{"formula": "F occupying the oxygen site in underdense a-InGaZnO4 (ρ = 5.24 g cm⁻³)", "case": "at an O position whose bonds measured 1.99 and 2.00 Å to Zn and 2.05 and 2.16 Å to In before the defect was created", "xc": "HISS", "remark": "a learned potential made the glass; not checked against measurements; one site in one model", "O-vacancy filling reaction energy vs. ½F2 (q_empty = 0, q_filled = +1, E_F at CBM, favorable below zero) [eV]": -3.79, "O-vacancy filling reaction energy vs. ½F2 (q_empty = +2, q_filled = +1, E_F at CBM, favorable below zero) [eV]": -5.13}
{"formula": "N_O in amorphous In-Ga-Zn-O (In:Ga:Zn = 2:1:3)", "case": "oxygen position formerly bound to one zinc (1.89 Å) and two indium atoms (2.05, 2.12 Å)", "xc": "HSE06 (relaxed in HSE06)", "remark": "a learned potential made the glass; not checked against measurements, and a related check on crystals missed; one site in one model", "O-vacancy filling reaction energy vs. ½N2 (q_empty = 0, q_filled = -1, E_F at CBM, favorable below zero) [eV]": 1.46, "O-vacancy filling reaction energy vs. ½N2 (q_empty = +2, q_filled = -1, E_F at CBM, favorable below zero) [eV]": 1.74}
{"formula": "F_O in amorphous In-Ga-Zn-O (In:Ga:Zn = 10:1:1)", "case": "O site originally coordinated by Ga (1.86 Å) and three In (2.18, 2.24 and 2.28 Å)", "xc": "hybrid DFT (HSE06)", "remark": "a learned potential made the glass; not checked against measurements; one site in one model; includes a lasting rearrangement of the glass", "O-vacancy filling reaction energy vs. ½F2 (q_empty = 0, q_filled = +1, E_F at CBM, favorable below zero) [eV]": -4.86, "O-vacancy filling reaction energy vs. ½F2 (q_empty = +2, q_filled = +1, E_F at CBM, favorable below zero) [eV]": -4.47}
{"formula": "N_O in amorphous In-Ga-Zn-O (In:Ga:Zn = 1:4:1)", "case": "O site, originally CN = 3 with r(O–Ga) = 1.81, 1.93, 1.94 Å", "xc": "hybrid DFT (HSE06)", "remark": "a learned potential made the glass; not checked against measurements, and a related check on crystals missed; one site in one model; includes a lasting rearrangement of the glass", "O-vacancy filling reaction energy vs. ½N2 (q_empty = 0, q_filled = -1, E_F at CBM, favorable below zero) [eV]": -1.10, "O-vacancy filling reaction energy vs. ½N2 (q_empty = +2, q_filled = -1, E_F at CBM, favorable below zero) [eV]": -2.06}